DFT results

Calculations on tetragonal BeSnF₄ (P4/n, tetragonal) with rev-vdW-DF2 yield a net magnetic moment μ of 0.00 μB/atom. With DFT-r2SCAN, we obtain for orthorhombic Sc₃TiCu₂Si₃ (Amm2, orthorhombic) a net magnetic moment μ of 0.32 μB/atom.